## Mg₈C₈GeN₁₅ (space group C2/m), dopants on mutually distant sites
TM results
total spin magnetic moment of the cell: 2 Bohr magnetons
largest atomic spin magnetic moment: 0.287 Bohr magnetons

## barium cadmium pyrophosphate (space group P-1), N_O defect (site 2 of 7), 1-in-28 replacement
r²SCAN+D3(BJ) results
total spin magnetic moment of the cell: 1 Bohr magnetons
largest atomic spin magnetic moment: 0.557 Bohr magnetons

## B3 beryllium telluride, Sn_Te defect, 1-in-27 replacement
r2SCAN results
total spin magnetic moment of the cell: 2 Bohr magnetons
largest atomic spin magnetic moment: 0.335 Bohr magnetons

## yttrium fluoride (space group P-3c1), Ca_Y defect, 1-in-6 replacement
r2SCAN results
total spin magnetic moment of the cell: 1 Bohr magnetons
largest atomic spin magnetic moment: 0.101 Bohr magnetons

## CrPd₁₄Te (space group P4/mmm), neutral V_Pd defect (site 3 of 5), simulation box of 32 atoms
PBEsol results
remark: doubtful
total spin magnetic moment of the cell: 5.15 Bohr magnetons

## Sc₂TaNbO₈ (space group Immm), N_O defect (next to 2 Sc and 1 Ta), 12.5% N doping
PBEsol results
total spin magnetic moment of the cell: 1 Bohr magnetons
largest atomic spin magnetic moment: 0.500 Bohr magnetons

## titanium dioxide (space group I4/m), N_O defect (2-fold site), 1-in-24 replacement
LDA results
total spin magnetic moment of the cell: 1 Bohr magnetons
largest atomic spin magnetic moment: 0.810 Bohr magnetons

## Zr₂FePtSb₂ (space group I-42d), neutral Feᵢ defect, simulation box of 24 atoms
TASK results
remark: doubtful
total spin magnetic moment of the cell: 2 Bohr magnetons

## vacancy-ordered double perovskite rubidium hafnium chloride, neutral Hᵢ defect, simulation box of 36 atoms
TASK results
total spin magnetic moment of the cell: 1 Bohr magnetons
largest atomic spin magnetic moment: 0.311 Bohr magnetons

## SrGa₄O₇ (space group C2/c), Ca_Ga defect (site 2 of 2), 1-in-8 replacement
PBEsol results
total spin magnetic moment of the cell: 1 Bohr magnetons
largest atomic spin magnetic moment: 0.299 Bohr magnetons

## Rb₅CoTeO₂ (space group P4/mmm), neutral V_Rb defect (10-fold site), simulation box of 36 atoms
HSE06 results
total spin magnetic moment of the cell: 9 Bohr magnetons

## Ba₂OsHO₆ (space group Cm), neutral V_O defect (site 5 of 5), simulation box of 30 atoms
r2SCAN results
remark: not the ground state
total spin magnetic moment of the cell: 5 Bohr magnetons
largest atomic spin magnetic moment: 0.839 Bohr magnetons

## TaNbO₅ (space group Cc), neutral V_Nb defect, simulation box of 28 atoms
LDA results
total spin magnetic moment of the cell: 3 Bohr magnetons
largest atomic spin magnetic moment: 1.009 Bohr magnetons

## ZrTi₃Te₈, I_Te defect (next to 3 Ti) in a sheet, 1-in-24 replacement
r2SCAN results
remark: doubtful
total spin magnetic moment of the cell: 0.500 Bohr magnetons
largest atomic spin magnetic moment: 0.087 Bohr magnetons

## strontium zinc tungstate (space group I4/m), K_Sr defect, 1-in-6 replacement
PBEsol results
remark: doubtful
total spin magnetic moment of the cell: 0.120 Bohr magnetons
largest atomic spin magnetic moment: 0.023 Bohr magnetons

## Rb₃KAu₂Sb₂ (space group Pm), neutral V_Rb defect (site 3 of 3), simulation box of 32 atoms
PBEsol results
remark: doubtful: the moment doesn't fit the electron count, so bands are partly filled on this k-mesh
total spin magnetic moment of the cell: 0.731 Bohr magnetons
largest atomic spin magnetic moment: 0.064 Bohr magnetons